First-principles data

ordered Ta₁.₅Nb₀.₅O₅ (#25) / DFT-PBE / mean atomic volume: 12.7 Å3/atom